DFT results

According to harmonic transition-state theory on optB88-vdW//rev-vdW-DF2, the elementary step N₂H₄* → NH₂NH* + H* on C₆H₆-covered Mo(110) with 1.1 preadsorbed C₆H₆ per nm² (slab cell with a surface area of 1.75 nm²) (remark: the same calculation in rev-vdW-DF2 missed its lab check on clean surfaces' barriers; any barrier to entering the layer is left out) has a log10 of the reactive sticking coefficient at 300 °C, neglecting site blocking by the layer of 0.0.